Task: estimate the DFT-r2SCAN result for In3AuO6 (P-1, No. 2) (P = 2 GPa).
Answer: average volume per atom 12.3 Å3/atom